Formula  Space group  Case  Theory  Result
tetragonal AgCuHgGeSe4  I-4, #82  +0.5% equibiaxial strain in (100)  r²SCAN  E_strain 0.193 meV atom⁻¹; average in-plane normal stress (+ tensile, − compressive) 0.256 GPa
trigonal TiSnPtS6  P3m1, #156  in the TiSnPtSe6 lattice  mBEEF  theoretical energy band gap 0.56 eV